Simulation summary

When As incorporated on the S sublattice (site 1 of 2) in a sheet of Hf3S5Se (doped with 5% arsenic) is calculated with SCAN, the theoretical widest gap near the Fermi level is 1.150 eV and the theoretical gap between filled and empty levels is 0.000 eV. We ran PBEsol on a neutral Ti vacancy defect (site 2 of 2) in Ti3WSi8 (C2) (36-atom supercell, referenced to the pure elements) and found that its formation energy is 2.0 eV. When La3In4I (I4/mcm) is calculated with MACE-MPA-0 (machine-learned potential), the formation energy is -0.7 eV per atom. When N incorporated on the O sublattice (4-fold site) in CsGaRe2O6 (P4/mmm) (doped with 8.33% nitrogen) is calculated with PBEsol, the density of states within about 0.4 eV of the Fermi level is 0.496 states/eV per atom. When rosiaite (lead metaantimonate) is calculated with PBE, the shear modulus (Hill average) is 43.38 GPa, the Young's modulus (Hill average) is 112.7 GPa, the elastic constant C11 is 211.4 GPa, the elastic constant C12 is 100.8 GPa, the elastic constant C13 is 51.50 GPa and the elastic constant C33 is 97.09 GPa. We ran PBEsol+D3(BJ) on a 2D slab of ordered In0.5Ga0.5Se0.5Te0.5 (P3m1) (layer count 3) (remark: doubtful) and found that its electron affinity is 4.8 eV. When TaMo3CN3 (P3m1) is calculated with PET-OMat-S (machine-learned potential), the elastic constant C44 is 221.4 GPa. When a neutral N vacancy defect (next to 6 In) in ordered Sc0.5In0.5N (R-3m) (32-atom supercell, referenced to the pure elements) is calculated with PBE (remark: doubtful), the formation energy is 1.2 eV. When the (100) surface plane of SrI2 (strontium iodide) (Pnma) (film 12.6 angstroms in thickness) is calculated with PBE+D3 (remark: doubtful: it includes the strain energy of another functional's geometry), the surface energy is 0.2 J/m². When the (11-20) surface plane of alpha-germanium telluride (R3m) (film 10.5 angstroms in thickness) is calculated with PBE, the electron affinity is 4.2 eV. Experiment gives GeTe (R3m) an electron affinity of 4.2 eV (2e+20 carriers per cm³, from Al-Al2O3-GeTe junction, tunnelling). We ran MACE-MPA-0 (machine-learned potential) on Ti4PdPtNi2Si4 (Pm) and found that its formation energy is -0.9 eV per atom. We ran PBEsol on the (100) surface plane of orthorhombic nickel germanide (film 10.7 angstroms in thickness) and found that its mean distance to the nearest neighbour is 2.343 Å, its distance between the film's outermost nuclei is 9.901 Å and its shortest distance between two atoms is 2.307 Å. When the (100) surface of HfZrO4 (Pmmn) (7.2 Å film) is calculated with PBEsol, the theoretical band gap is 3.5 eV. We ran mBJ on O incorporated on the N sublattice in ordered MgSn0.5Si0.5N2 (I-4) (1 in every 16 substituted) and found that its net spin moment of the cell is 1 μB and its largest spin moment on one atom is 0.304 μB. When HgAl2Se4 (I41/amd) is calculated with PBE, the theoretical widest gap near the Fermi level is 0.343 eV and the theoretical gap between filled and empty levels is 0.343 eV. We ran r2SCAN on the (100) surface plane of CoCu (C2/m) (film 8.1 angstroms in thickness) and found that its work function is 4.8 eV.